First-principles data

formula	symmetry	case	theory	remark	result
a-In–Ga–Zn–O with cation ratio In:Ga:Zn = 5:1:6	-	O atom (bonded to 1 Ga and 3 Zn at 1.86 to 2.09 Å), no defects, quench #1	HSE06 on r2SCAN geometries	such values missed their lab check; a learned potential made the glass	quadrupole coupling C_Q of ¹⁷O -2.55 MHz
gas-phase dissociative ionization e⁻ + AcOEt → CH3C(O)OCH2⁺ + CH3 + 2 e⁻	-	parent molecule: ethyl acetate	PBE0-D3(BJ)//ωB97X-D3(BJ)	-	thermochemical threshold energy at 0 K 11.04 eV
butanal adsorbed on α-cristobalite SiO2(101) with 4.9 single silanols per nm²	-	coverage 0.61 per nm², intact	RPBE-D3//r2SCAN+rVV10	the same calculation in r2SCAN+rVV10 missed its lab check; at best metastable, as a reacted form is lower in r2SCAN+rVV10	adsorption energy (negative if bound) -0.75 eV
tungsten disilicide (WSi2)	I4/mmm	C11b structure, (001)[110] shear, all other stress components relaxed	DFT-r2SCAN	-	shear modulus (at small strain) 221 GPa
a free-standing (111) film of 5 cation layers cut from polar orthorhombic (Pca21) ZrO2	-	polar axis c, with 2 × (OH⁻ added on the positive face and H⁺ added on the negative face) per 46 Å² cell	r2SCAN+rVV10	not checked against measurements	mean bond length of O bound to 3 cations (at the polarization's positive face) 2.17 Å; mean Bader charge of O bound to 3 cations (at the polarization's positive face) -1.34 e; mean bond length of O bound to 4 cations (at the polarization's positive face) 2.19 Å; mean Bader charge of O bound to 4 cations (at the polarization's positive face) -1.34 e; mean bond length of OH bound to 2 cations (at the polarization's positive face) 2.23 Å; mean Bader charge of OH bound to 2 cations (at the polarization's positive face) -0.72 e
reaction Mo(N(CH3)2)4* + H* → Mo(N(CH3)2)3* + HN(CH3)2* on Mo(321)	-	-	r2SCAN+rVV10//rev-vdW-DF2	the same calculation in rev-vdW-DF2 missed its lab check; the barrier may be far too high, as the path may not begin at the reactant's lowest pose; only an estimate, as no saddle converged; further bonds break past the saddle	activation barrier from the separately adsorbed reactants 0.90 eV
added Sb atom in a-Zr61Ni39	-	relaxed from the largest voids, site-averaged	DFT-r2SCAN	a learned potential made the glass	Bader charge of Sb (at the easiest hop's saddle) -1.32 e; Bader volume of Sb (at the easiest hop's saddle) 27.9 Å³; magnetic moment of Sb (at the easiest hop's saddle) 0.0 μB; distance from Sb to its nearest atom (at the easiest hop's saddle) 2.58 Å
the gas-phase reaction NHI2 → NI2 + H	-	-	a collision-limit estimate on ωB97M-V//PBE0-D3(BJ)	not checked against measurements	log10 of an upper bound on the high-pressure rate constant in s⁻¹ (200 °C) -23.8; log10 of an upper bound on the high-pressure rate constant in s⁻¹ (300 °C) -16.7; log10 of an upper bound on the high-pressure rate constant in s⁻¹ (400 °C) -11.8